Calculated properties

## La2RhIrAl4 (Amm2, orthorhombic)
DFT (r2SCAN) results
volume: 20.8 Å³/atom

## CaPdPtAl2 (P4/nmm, tetragonal)
DFT (r2SCAN) results
electrons per atom (filled shells, Pd 4d): 9.4
band centre from the Fermi level (filled shells, Pd 4d): -3.77 eV
electrons per atom (filled shells, Pt 5d): 9.2
band centre from the Fermi level (filled shells, Pt 5d): -3.96 eV
electrons per atom (filled shells, Al 3p): 2.3
band centre from the Fermi level (filled shells, Al 3p): -3.26 eV

## K2ReF7 (C2/c, monoclinic)
r2SCAN shifted to the HSE06 gap results
refractive index at long wavelengths: 1.52
electronic permittivity: 2.32
refractive index at 589 nm: 1.54
birefringence at long wavelengths: 0.035
birefringence at 589 nm: 0.037
Abbe number: 59

## CHCl3 (Pnma, orthorhombic)
r2SCAN+rVV10 results
distance to the next valence band: 0.00 eV